We ran r²SCAN on a Zn atom (bonded to 4 O; 3.66 Å from the defect) at an O vacancy holding one H (charge +1; as H on metal; the missing O was bonded to 1 Ga and 3 Zn; nearest metals Ga at 1.9 Å, Zn at 2.1 Å, Zn at 2.7 Å, Ga at 2.8 Å and Zn at 3.1 Å) in amorphous ternary oxide containing gallium and zinc in a mole ratio of 1 to 1 (remark: such values missed their lab check; a learned potential made the glass; the sign means little, as η is near 1) and found that its ⁶⁷Zn quadrupolar coupling constant C_Q is 14.7 MHz and its η$_Q$ is 0.91.

When a Zn atom (neighbours O at 1.90, 1.91 and 1.96 Å; H at 1.71 Å; nearest metal Zn at 2.88 Å; 1.71 Å from the defect) at an O vacancy holding one H (charge -1; as H on metal; the missing O was bonded to 3 In and 2 Zn; nearest metals In at 1.8 Å, Zn at 2.1 Å, In at 2.3 Å, In at 2.8 Å and Zn at 2.9 Å) in amorphous ternary oxide containing indium and zinc in a mole ratio of 1 to 2 is calculated with LAK on r2SCAN geometries (remark: such values missed their lab check; a learned potential made the glass; it may ionize in a larger cell; metals trap two of the electrons, and in HSE06 such forms are almost never as stable as charge +1), the ⁶⁷Zn quadrupolar coupling constant C_Q is 14.5 MHz and the η$_Q$ is 0.56.

We ran LAK on r2SCAN geometries on a Zn atom (bonded to 4 O at 1.92 to 2.00 Å) (the lower in coupling of 2 such) in amorphous ternary oxide containing indium and zinc in a mole ratio of 1 to 5 (defect-free quenched configuration #5) (remark: such values missed their lab check; a learned potential made the glass) and found that its ⁶⁷Zn quadrupolar coupling constant C_Q is -15.8 MHz.

We ran HSE06 on r2SCAN geometries on a Zn atom (bonded to 4 O; 3.27 Å from the defect) at an O vacancy with one H 3.9 Å away (charge -1; as H on metal; the missing O was bonded to 4 Zn; the metals nearest to the vacant site are Zn at 1.6 Å, Zn at 1.8 Å, Zn at 1.9 Å, Zn at 2.1 Å and Zn at 2.9 Å) in amorphous ternary oxide containing gallium and zinc in a mole ratio of 1 to 2 (remark: such values missed their lab check; a learned potential made the glass; it may ionize in a larger cell; metals trap two of the electrons, and in HSE06 such forms are almost never as stable as charge +1) and found that its ⁶⁷Zn quadrupolar coupling constant C_Q is -8.3 MHz.

When a Zn atom (with a share of the trapped electrons; neighbours O at 1.90 and 1.94 Å; nearest metal Ga at 2.42 Å; 1.59 Å from the defect) at an O vacancy (charge 0; the missing O was bonded to 1 Ga and 3 Zn; nearest metals Zn at 1.6 Å, Ga at 1.6 Å, Zn at 2.4 Å, Zn at 2.4 Å and Ga at 3.2 Å) in amorphous ternary oxide containing gallium and zinc in a mole ratio of 1 to 5 is calculated with LAK on r2SCAN geometries (remark: such values missed their lab check; a learned potential made the glass), the ⁶⁷Zn quadrupolar coupling constant C_Q is 48.2 MHz and the η$_Q$ is 0.08.

When a Zn atom (neighbours O at 1.98, 1.99 and 2.00 Å; H at 1.61 Å; nearest metal Zn at 2.71 Å; 1.61 Å from the defect) at interstitial H (charge -1; as H on metal; nearest metals Zn at 1.6 Å, In at 1.9 Å, In at 3.1 Å, In at 3.3 Å and Zn at 3.5 Å) in amorphous InGaZnO_x (In/Ga/Zn molar ratio 2/1/3) is calculated with LAK on r2SCAN geometries (remark: such values missed their lab check; a learned potential made the glass; usually not the lowest form at this charge), the ⁶⁷Zn quadrupolar coupling constant C_Q is -12.3 MHz and the η$_Q$ is 0.63.